First-principles data

DFT-r2SCAN gives MoRu2 (C2/m, No. 12) a C46 of -4.1 GPa. r2SCAN+rVV10 predicts that CH5NTeZn (Pbca, No. 61) has a C44 of 3.1 GPa, a C55 of 10.2 GPa and a C66 of 5.1 GPa. r2SCAN+rVV10 gives Ti2IrS6 (C2/m, No. 12) a C11 of 50.9 GPa, a C12 of 20.4 GPa, a C13 of 42.9 GPa, a C22 of 157 GPa, a C23 of 23.5 GPa and a C33 of 74.2 GPa. DFT-r2SCAN predicts that Lu4Zr3O12 (P-1, No. 2) has a C24 of 8.0 GPa, a C25 of -13.3 GPa, a C26 of 2.9 GPa, a C34 of 2.2 GPa, a C35 of 19.2 GPa and a C36 of -16.6 GPa.